fluorinated rutile SnO2(110), with 9.3 F per nm², top Sn atom (originally bonded to 5 O and 1 F) carrying 3 C2H5 (the surface has 3 F fewer), 1.29 nm² cell by r2SCAN+rVV10 (remark: a state may be metastable; sensitive to the slab's thickness) -> QTAIM charge of the Sn atom 1.67 e, Σq_Bader over the ligands -0.83 e, Δz of the Sn atom (positive outward) 2.60 Å, shortest Sn-surface bond distance, d_min 2.17 Å, number of bonds still linking the Sn atom to the surface 1